Computed values

orthorhombic FeCo$_5$Al$_6$ [Cmmm], (010) surface plane, 6.0 Å film by EAM (force field) => surface energy σ 1.38 J/m²
(1 0 0)-oriented Ag₂BeSnTe₄ surface [I4̄2m, #121], 9.1 Å film by PBEsol => surface energy σ 0.48 J/m²
CaPd4Ge2 [P42/mnm], (001) surface, 5.8 Å film by r2SCAN => surface energy σ 1.32 J/m²
SrCa2Pd2 [P4/mbm], (100) surface, 7.9 Å film by HSE06 (remark: doubtful: it includes the strain energy of another functional's geometry) => surface energy σ 0.48 J/m²